## As2Se2S in C2/m
HSE06+D3(BJ) results
calculated E_g: 1.0 eV
experimental value: As2Se2S (amorphous): optical gap 1.94 eV

## C54 TiGe2 in Fddd, (100) surface, 6.2 Å film
GGA-PBE results
work function: 3.8 eV